First-principles data

When Hf<sub>6</sub>GeAs<sub>2</sub> (space group P31m, No. 157) is calculated with rev-vdW-DF2, the density of states within about 0.4 eV of the Fermi level is 0.449 states/eV per atom.
When the (10-11) face of AgPt (space group R-3m, No. 166) (film 4.8 angstroms in thickness) is calculated with DFT-PBEsol, the surface energy is 1.63 J/m².
When neutral Zn on the In site (site 1 of 3) in ordered Mg<sub>0.5</sub>Zn<sub>1.5</sub>LaIn<sub>2</sub> (space group P-4m2, No. 115) (30 atoms per supercell, pure elements as reference) is calculated with DFT-HSE06 (remark: doubtful: it includes the strain energy of another functional's geometry), the defect formation energy is 0.23 eV.
We ran HISS on the (100) face of Zn<sub>2</sub>Cu<sub>4</sub>Y (space group I4/mmm, No. 139) (film 15.9 angstroms in thickness) (remark: doubtful: it includes the strain energy of another functional's geometry) and found that its surface energy is 1.38 J/m².
We ran DFT-r2SCAN on the (11-20) face of Cu<sub>4</sub>NiCo (space group P3m1, No. 156) (film 5.0 angstroms in thickness) and found that its net moment is 0.44 μB per atom.
When CrBO<sub>4</sub> (space group I-4, No. 82) is calculated with MS1, the largest spin moment on one atom is 1.022 μB.
When Pd2AuCu2 (space group Cmcm) is calculated with DFT-PBEsol, the transverse speed of sound in a polycrystal is 1.868 km/s and the elastic Debye temperature is 262.2 K.
We ran DFT-HSE06 on the neutral Pd vacancy (5-fold site) in Bi<sub>4</sub>Pd<sub>3</sub>CaBa<sub>2</sub> (space group P-4m2, No. 115) (30 atoms per supercell, pure elements as reference) (remark: doubtful: it includes the strain energy of another functional's geometry) and found that its defect formation energy is 1.30 eV.
We ran DFT-r2SCAN on neutral C on the N site (site 1 of 2) in Zr<sub>8</sub>Ge<sub>2</sub>C<sub>3</sub>N<sub>3</sub> (space group P-3m1, No. 164) (48 atoms/cell) and found that its density of states within about 0.4 eV of the Fermi level is 0.280 states/eV per atom.
We ran DFT-PBEsol on the neutral Zr vacancy (site 3 of 3) in ordered Hf<sub>1.5</sub>Zr<sub>1.5</sub>CN<sub>2</sub> (space group P3m1, No. 156) (36 atoms per supercell, pure elements as reference) and found that its defect formation energy is 5.52 eV.
When GaAlS<sub>2</sub>Se (space group Cc, No. 9) is calculated with DFT-r2SCAN, the mean distance from Ga to its 4 nearest neighbours is 2.333 Å and the mean distance from Al to its 4 nearest neighbours is 2.305 Å.
When substitutional Pb on the S site (site 1 of 3) in Cu<sub>2</sub>C<sub>3</sub>S<sub>3</sub> (space group P-1, No. 2) (substituted fraction x = 1/12) is calculated with DFT-HSE06, the density of states within about 0.4 eV of the Fermi level is 0.118 states/eV per atom.